DFT-r2SCAN gives ordered Ta0.5Nb0.5MoAl6 (Pmmm, No. 47) (+1.5% (001) biaxial strain) a cell volume per atom of 15.6 Å³/atom.
DFT-PBEsol gives CsLiTaNbO6 (R3m) an E_form of -2.53 eV per atom.